Simulation summary

Q: What does optB88-vdW give for Li substituting for Zn (site 2 of 2) in CdZn3Se4 in Pmm2 (1 in 12) (remark: doubtful: it includes the strain energy of another functional's geometry)?
A: The substitution energy is -0.04 eV.

Task: estimate the MACE-MPA-0 (machine-learned potential) result for Zn₃Cd₃SeSTe₄ in No. 8.
Answer: shear modulus (Hill average) 15.82 GPa, Young's modulus (Hill average) 42.24 GPa, highest zone-centre vibration of the computed cell 238.0 cm⁻¹, Poisson's ratio (Hill average) 0.335, longitudinal speed of sound in a polycrystal 3.478 km/s and transverse speed of sound in a polycrystal 1.733 km/s

Q: What does PBEsol give for CoAuCuSn<sub>3</sub>(10-10) surface in No. 164 (7.0 Å thick)?
A: The density of states within about 0.2 eV of the Fermi level is 0.672 states/eV per atom.

Task: estimate the PBEsol result for a (101) film of VCu2 (about 10 Å thick ({331} on the underlying cubic axes), with Ag for the outermost Cu).
Answer: magnetic moment 0.09 μB/atom

Q: What does r2SCAN give for Mg<sub>3</sub>Y<sub>3</sub>Pd<sub>2</sub>Au(10-10) surface in No. 189 (12.9 Å thick)?
A: The calculated band gap is 0.00 eV.

Task: estimate the r2SCAN+D3(BJ)-ATM result for double perovskite Ca<sub>2</sub>ScOsO<sub>6</sub>(010) surface (5.6 Å thick) (remark: not the ground state).
Answer: electron affinity 3.45 eV

Task: estimate the HSE06 result for CuHg<sub>2</sub>AlS<sub>4</sub> in No. 82.
Answer: calculated widest gap near the Fermi level 1.365 eV and calculated gap between filled and empty levels 1.365 eV

Q: What does HISS give for MgSiPAs(010) surface in No. 9 (4.1 Å thick)?
A: The calculated smallest direct gap is 2.256 eV.